With PBEsol, we obtain for CaGeS2 (space group Fd-3m) a hole mass (harmonic mean over directions) of 0.978 m_e, a shear modulus (Hill average) of 42.02 GPa, a Young's modulus (Hill average) of 104.3 GPa, an elastic constant C11 of 162.8 GPa and an elastic constant C12 of 19.10 GPa.
Calculations on Cs2Na2HgSb2 (space group R-3m) with r2SCAN (remark: doubtful) yield a hole mass (harmonic mean over directions) of 0.895 m_e.
With revTPSS, we obtain for K2PdSe2 (space group Cmc21) (remark: doubtful) a hole mass (harmonic mean over directions) of 1.532 m_e.
With rVV10, we obtain for SnF4 (stannic fluoride) (space group C2/c) (remark: doubtful) a hole mass (harmonic mean over directions) of 3.004 m_e.
With PBEsol, we obtain for In2CdS4 (space group Fd-3m) a hole mass (harmonic mean over directions) of 0.932 m_e. In the lab, it shows a hole mass of 0.3 m_e.
With r2SCAN+D3(BJ), we obtain for C34H44 (space group P-1) (at 4.5 GPa) (remark: doubtful) a hole mass (harmonic mean over directions) of 3.329 m_e.
With r2SCAN+rVV10, we obtain for AuTlCl4 (space group C2/m) (remark: doubtful) a hole mass (harmonic mean over directions) of 1.631 m_e.
Calculations on Mg5SeTe4 (space group I-4) with PBEsol yield a hole mass (harmonic mean over directions) of 0.440 m_e, a shear modulus (Hill average) of 12.24 GPa, a Young's modulus (Hill average) of 33.19 GPa, an elastic constant C11 of 51.88 GPa and an elastic constant C12 of 29.99 GPa.
With HSE06, we obtain for La2NiZnO6 (space group C2/m) (remark: doubtful) a hole mass (harmonic mean over directions) of 0.973 m_e.
With PBEsol, we obtain for AgTaO3 (silver tantalate) (space group C2/m) (at 6 GPa) a hole mass (harmonic mean over directions) of 1.441 m_e.
Calculations on Ag2Cr2O7 (disilver dichromate) (space group C2/m) with r2SCAN (remark: doubtful) yield a hole mass (harmonic mean over directions) of 1.429 m_e.
With PBEsol, we obtain for HfGeSi2O8 (space group P3) (under biaxial strain of -0.8% in the (0001) plane) a hole mass (harmonic mean over directions) of 2.390 m_e, an energy relative to the unstrained cell of 0.568 meV/atom and a mean in-plane stress, positive in tension of -0.331 GPa.
With rVV10, we obtain for CHP5O3 (space group Cc) (remark: doubtful) a hole mass (harmonic mean over directions) of 1.349 m_e.
Calculations on SrTaNO2 (space group Pmc21) ([010] axis strained uniaxially by -2%) with r2SCAN (remark: doubtful) yield a hole mass (harmonic mean over directions) of 0.763 m_e.
With r2SCAN, we obtain for In3Ga5P6As2 (space group R3m) a hole mass (harmonic mean over directions) of 0.273 m_e.
Calculations on Ga4Se3S (space group P63mc) (at 4.5 GPa) with r2SCAN+D3(BJ) yield a hole mass (harmonic mean over directions) of 0.290 m_e.